Simulation summary

HSE06@PBE run on Al₂PSb in #156 finished: theoretical bandgap = 0.93 eV